Computed values

When Zn2CdTe3 (space group Cc) is calculated with SevenNet-l3i5+D3(BJ) (machine-learned potential), the bulk modulus is 46 GPa. When Ba3SrSi2S8 (space group C2) is calculated with WC, the calculated band gap is 2.99 eV. When aluminum vanadate (space group F-43m) ((001) in-plane biaxial strain of +2%) is calculated with MS2, the energy relative to the unstrained cell is 3.730 meV/atom and the mean in-plane stress, positive in tension is 1.445 GPa. We ran PBEsol0 on SnPb3O6 (space group R-3) (at p = 1.5 GPa) and found that its lowest optical phonon at the zone centre (negative if imaginary) is 64.34 cm⁻¹. When 1T-vanadium diselenide is calculated with DFT (LDA), the net magnetic moment is 0.19 μB per atom. We ran hybrid DFT (HSE06) on Ba2As (space group Fm-3m) and found that its density of states within about 0.2 eV of the Fermi level is 0.487 states/eV per atom and its mean Fermi velocity is 5.005 10⁵ m/s. When B3PAsSb (space group P3m1) is calculated with DFT (PBEsol) (remark: without LO-TO splitting), the highest zone-center phonon frequency is 755 cm⁻¹. When Zn3S2Se (space group Pmn2_1) is calculated with DFT (LDA), the formation energy is -0.85 eV per atom. When CuMgSr2 (space group Cmmm) is calculated with MS-PBEl, the density of states within about 0.4 eV of the Fermi level is 0.838 states/eV per atom. When ordered Sr0.5Ca0.5Fe2Ge2 (space group Cmmm) is calculated with DFT (r2SCAN), the formation energy is -0.27 eV per atom. When AuPdPtZr (space group Pmmm) is calculated with MACE-MPA-0 (machine-learned potential) (remark: without LO-TO splitting), the highest zone-center phonon frequency is 178 cm⁻¹. When eta-Sn4Au (space group Ccce) ((001) in-plane biaxial strain of +0.8%) is calculated with MACE-MPA-0 (machine-learned potential), the energy relative to the unstrained cell is 0.712 meV/atom and the mean in-plane stress, positive in tension is 0.533 GPa. When GaSb2BAs4 (space group P3m1) is calculated with hybrid DFT (HSE06), the volume is 25.4 Å³ per atom. When YCu4Al (space group F-43m) is calculated with PET-MAD-S 1.6 (machine-learned potential), the bulk modulus is 103 GPa. When HfV2Si6 (space group C222) is calculated with DFT (r2SCAN) (remark: without LO-TO splitting), the highest zone-center phonon frequency is 427 cm⁻¹. When Ag5Mg (space group P-62m) is calculated with DFT (PBEsol), the density of states within about 0.2 eV of the Fermi level is 0.279 states/eV per atom, the Drude plasma energy (mean over directions) is 8.088 eV, the Drude plasma energy (in the basal plane) is 7.891 eV, the Drude plasma energy (along c) is 8.469 eV, the resistivity times mean free path, ρλ (mean over directions) is 9.523 10⁻¹⁶ Ω m² and the resistivity times mean free path, ρλ (in the basal plane) is 9.733 10⁻¹⁶ Ω m².